PBEsol on HSE06 geometries predicts that a Sc–Zr defect pair (ScHf–ZrHf) in ferroelectric orthorhombic hafnia (charge 0, spin 1/2, about C1 symmetry, nucleus: Hf with 7 O at 2.03 to 2.24 Å, 2.24 Å from the atom with the most spin) (remark: the electron may be partly the host's own) has a site spin magnetisation (Voronoi-cell integration) of -0.008 electrons.